DFT results

InGaZnO$_4$ in a low-density amorphous state at 4.75 g/cm³, Zn atom (bonded to 4 O at 1.90 to 2.10 Å), defect-free, quenched sample 6 by r2SCAN with semicore states (remark: such values missed their lab check; a learned potential made the glass) -> quadrupole coupling C_Q of ⁶⁷Zn 28.2 MHz